Simulation summary

[GAM] zinc-blende CdSe in F-43m, Sn substituting for Cd, 1 in 16: calculated largest E_g near the Fermi energy = 0.564 eV, calculated energy separation between the highest filled and lowest empty states = 0.564 eV; vs observed: undoped CdSe (sphalerite, F-43m): band gap = 1.7 eV (300 K, direct)
[LDA] Ti7MoC4 in R3m, neutral Ti vacancy (site 2 of 3), 24-atom cell, from the pure elements (remark: doubtful: it includes the strain energy of another functional's geometry): E_form = 4.69 eV
[LDA] NbTiSe in P4/nmm, free-standing 2D crystal, 1L: DOS near E_F (about ±0.2 eV) = 0.605 states/eV per atom
[HSE06] (100) SnCdNa2S4 surface in I-4, d_slab = 12.9 Å: calculated band-gap energy = 3.00 eV
[LDA] ordered Sn0.6Ge0.4 in Cm: bulk elastic modulus = 64 GPa
[GGA-PBEsol] ordered Cd0.5Zn0.5O in Pna2_1, Cd-site Ag, sublattice concentration 1/8: calculated energy separation between the highest filled and lowest empty states = 0.000 eV
[GGA-PBEsol] cubic TiSrO3, Ti-site Gd, 25% Gd doping: calculated largest E_g near the Fermi energy = 2.164 eV, calculated energy separation between the highest filled and lowest empty states = 0.000 eV; vs observed: undoped TiSrO3 (cubic perovskite, Pm-3m): band gap = 3.2 eV
[HSE03] Hf2ZrSnS8 in Pm, sheet, 2 layers: calculated direct band gap = 2.036 eV
[PET-OMAD-S (machine-learned potential)] Ru2WTa3 in Imma: softest optical mode frequency at q = 0 (negative if unstable) = 103.5 1/cm
[rMS-RPBEl] Ti5In3 in Cmmm, neutral In interstitial, 32-atom cell: DOS near E_F (about ±0.4 eV) = 1.091 states/eV per atom
[GGA-PBEsol] Zr5Sb3S in P-31m: DOS near E_F (about ±0.4 eV) = 0.541 states/eV per atom
[HISS+SOC] TlV2Nb3 in Cmmm: V/N = 17.0 A^3/atom
[HSEsol] La6CuSe5 in C2/m, (010) surface, 12.7 Å film (remark: doubtful: it includes the strain energy of another functional's geometry): surface energy γ = 0.96 J/m2
[GGA-PBEsol] UFe2P2 in I4/mmm, Zr substituting for U, 1 in 5: DOS near E_F (about ±0.4 eV) = 1.269 states/eV per atom, total spin moment per cell = 0.007 μB, highest spin magnetic moment among all atomic sites = 0.001 μB
[HSE06] Zr3Fe2Rh, (110) film, about 9 Å thick ({110} on the underlying cubic axes): calculated band-gap energy = 0.00 eV
[r²SCAN] Ni4ScMg in F-43m, neutral Sc-on-Mg antisite defect, 24-atom host supercell: average outward movement of the atoms coordinating the defect site = 0.009 Å, maximum change in position of a host atom = 0.054 Å
[optB88-vdW] NbRu5Si4 in P4/mmm (remark: doubtful): DOS near E_F (about ±0.2 eV) = 0.358 states/eV per atom
[GGA-PBEsol] InSn3Bi in P21/m, (001) surface, 8.7 Å film: DOS near E_F (about ±0.2 eV) = 0.556 states/eV per atom
[GGA-PBEsol] In2MgGeO6 in R3, O-site P (site 2 of 2), sublattice concentration 1/24: total spin moment per cell = 1 μB, highest spin magnetic moment among all atomic sites = 0.342 μB
[GGA-PBEsol] (110) ScY2Mg surface in P4mm, d_slab = 14.9 Å: work function = 3.22 eV
[optB88-vdW] Mo2NbSe6 in Cm: DOS near E_F (about ±0.4 eV) = 0.418 states/eV per atom
[r2SCAN+rVV10] AsP5 in Cm, free-standing 2D crystal, 2 layers thick: reciprocal of the direction-averaged inverse hole effective mass = 0.314 m₀
[HSE06] La2Cu2O5 in Pbam, (010) surface, 10.4 Å film: DOS near E_F (about ±0.2 eV) = 0.195 states/eV per atom
[MGGAC] Bi2ScSbTe6 in Pm, free-standing 2D crystal, 1L (remark: doubtful): electron affinity (EA) = 4.44 eV